{"formula": "AgCu3", "case": "(110) film, about 8 Å thick ({100} on the underlying cubic axes), with Rh for the outermost Ag", "xc": "HSE06", "mean density of states in a window of roughly ±0.2 eV centred on EF [states/eV per atom]": 0.272}
{"formula": "tetragonal Rh3Cu", "sg": "I4/mmm", "case": "(100) face, 9.3 Å film", "xc": "PBEsol", "mean density of states in a window of roughly ±0.2 eV centred on EF [states/eV per atom]": 1.791}
{"formula": "tetragonal NiCuZnAl", "sg": "P4mm", "xc": "HSE06", "mean density of states in a window of roughly ±0.2 eV centred on EF [states/eV per atom]": 0.263, "average Fermi velocity [10⁵ m/s]": 10.88}
{"formula": "Sr6Pt2Au", "sg": "P-31m", "case": "(11-20) surface, 11.1 Å film", "xc": "r²SCAN+rVV10", "remark": "doubtful", "mean density of states in a window of roughly ±0.2 eV centred on EF [states/eV per atom]": 0.499}
{"formula": "hexagonal Mg3Hf3Zr", "sg": "P6_3/m", "case": "(0001) face, 4.9 Å film", "xc": "PBEsol", "mean density of states in a window of roughly ±0.2 eV centred on EF [states/eV per atom]": 1.093}
{"formula": "tetragonal FeRh2Pt", "sg": "I-4m2", "xc": "PBEsol", "mean density of states in a window of roughly ±0.2 eV centred on EF [states/eV per atom]": 1.168, "average Fermi velocity [10⁵ m/s]": 2.760, "spin polarization near EF [%]": 0.08, "maximum site-projected spin moment [Bohr magnetons]": 2.921}
{"formula": "cubic Ba2Sr6Au", "sg": "Fm-3m", "xc": "r²SCAN+SOC", "remark": "doubtful", "mean density of states in a window of roughly ±0.2 eV centred on EF [states/eV per atom]": 1.202}
{"formula": "Ag6InAl", "sg": "R-3", "case": "(11-20) surface, 3.8 Å film", "xc": "LDA", "mean density of states in a window of roughly ±0.2 eV centred on EF [states/eV per atom]": 0.454}
{"formula": "BaRh2Sn", "sg": "P63/mmc", "xc": "PBEsol", "mean density of states in a window of roughly ±0.2 eV centred on EF [states/eV per atom]": 0.675}
{"formula": "MgZnIn", "sg": "P-6m2", "xc": "LDA", "mean density of states in a window of roughly ±0.2 eV centred on EF [states/eV per atom]": 0.361, "average Fermi velocity [10⁵ m/s]": 12.28}
{"formula": "MoB", "case": "(100)-oriented film, about 8 Å thick, with Ta for the outermost Mo", "xc": "optB86b-vdW", "mean density of states in a window of roughly ±0.2 eV centred on EF [states/eV per atom]": 0.639}
{"formula": "monoclinic TiNbSi4", "sg": "C2/m", "case": "(110) face, 10.2 Å film", "xc": "PBEsol", "mean density of states in a window of roughly ±0.2 eV centred on EF [states/eV per atom]": 0.471}
{"formula": "Zr3Fe2Rh", "case": "(110)-oriented film, about 9 Å thick ({110} on the underlying cubic axes), with Ru for the outermost Fe", "xc": "r²SCAN", "mean density of states in a window of roughly ±0.2 eV centred on EF [states/eV per atom]": 0.581}
{"formula": "Zr3CoNi2Al3", "case": "(10-10) film, about 12 Å thick (on the ordered crystal's own axes), with Pd for the outermost Ni", "xc": "optB88-vdW", "mean density of states in a window of roughly ±0.2 eV centred on EF [states/eV per atom]": 0.784}
{"formula": "tetragonal YHf4Co5", "sg": "P4/mmm", "case": "(110) face, 8.9 Å film", "xc": "HSE06", "mean density of states in a window of roughly ±0.2 eV centred on EF [states/eV per atom]": 0.412, "spin polarization near EF [%]": 16.33, "maximum site-projected spin moment [Bohr magnetons]": 1.690}
{"formula": "monoclinic ZrTaSn2Se8", "sg": "P2/m", "case": "2D slab, 2 layers", "xc": "HSE06+D3(BJ)", "remark": "doubtful: the cells may differ in a second way, such as a distortion that only some of them made, so their differences needn't come from the stated change", "mean density of states in a window of roughly ±0.2 eV centred on EF [states/eV per atom]": 0.118}
{"formula": "hexagonal YTaN2", "sg": "P6_3/mmc", "case": "(11-20) face, 7.9 Å film", "xc": "r²SCAN", "mean density of states in a window of roughly ±0.2 eV centred on EF [states/eV per atom]": 0.265}
{"formula": "tetragonal CrMn2Si", "sg": "P4/mmm", "case": "(110) face, 5.9 Å film", "xc": "PBEsol", "remark": "doubtful", "mean density of states in a window of roughly ±0.2 eV centred on EF [states/eV per atom]": 0.860, "spin polarization near EF [%]": -58.85, "maximum site-projected spin moment [Bohr magnetons]": 1.728}
{"formula": "trigonal CoPtCu4", "sg": "P-3m1", "xc": "HSE06", "mean density of states in a window of roughly ±0.2 eV centred on EF [states/eV per atom]": 0.296, "spin polarization near EF [%]": -19.36, "maximum site-projected spin moment [Bohr magnetons]": 2.150}
{"formula": "tetragonal Sc3VRu4", "sg": "P4/mmm", "xc": "GAM", "mean density of states in a window of roughly ±0.2 eV centred on EF [states/eV per atom]": 0.579}
{"formula": "orthorhombic PtAu", "sg": "Cmmm", "case": "(100) face, 5.6 Å film", "xc": "r²SCAN", "remark": "doubtful", "mean density of states in a window of roughly ±0.2 eV centred on EF [states/eV per atom]": 0.646}
{"formula": "rhombohedral Ti2GaC", "sg": "R-3m", "case": "(11-20) face, 7.6 Å film", "xc": "r²SCAN", "mean density of states in a window of roughly ±0.2 eV centred on EF [states/eV per atom]": 0.647}
{"formula": "MnNi3", "sg": "I4/mmm", "case": "(100) surface, 5.2 Å film", "xc": "BEEF-vdW", "remark": "not the ground state", "mean density of states in a window of roughly ±0.2 eV centred on EF [states/eV per atom]": 1.261, "spin polarization near EF [%]": -40.08, "maximum site-projected spin moment [Bohr magnetons]": 3.769}
{"formula": "tetragonal Pd2Ni", "sg": "I4/mmm", "case": "(001) face, 5.4 Å film", "xc": "PBEsol", "mean density of states in a window of roughly ±0.2 eV centred on EF [states/eV per atom]": 1.472, "spin polarization near EF [%]": -66.64, "maximum site-projected spin moment [Bohr magnetons]": 0.920}